DFT results

P-4m2 Si3Ge with 7.5×10²⁰ Be atoms/cm³ occupying 2.08% of the Si positions (chemically ordered alloy, neutral supercell dopants, site coordinated by 2 Si + 2 Ge, host r2SCAN lattice constants, mm2 site symmetry, SOC neglected) was studied in LAK on r2SCAN geometries (remark: not checked against measurements; another form is close in energy, and other methods may prefer it), where its E_c(0.33 of Γ→Z) − E_CBM in the undoped host equals 0.156 eV and its doping-induced change in the energy of the electron valley at 0.33 along the Γ→Z line above the conduction band edge equals 0.004 eV.
P-4m2 Si3Ge with 7.5×10²⁰ Mn atoms/cm³ occupying 2.08% of the Si positions (chemically ordered alloy, neutral supercell dopants, site coordinated by 2 Si + 2 Ge, host r2SCAN lattice constants, mm2 site symmetry, SOC neglected) was studied in TASK on r2SCAN geometries (remark: not checked against measurements; another form is close in energy, and other methods may prefer it; its carriers are neither clearly free nor bound), where its E_c(0.33 of Γ→Z) − E_CBM in the undoped host equals 0.254 eV and its doping-induced change in the energy of the electron valley at 0.33 along the Γ→Z line above the conduction band edge equals 0.004 eV.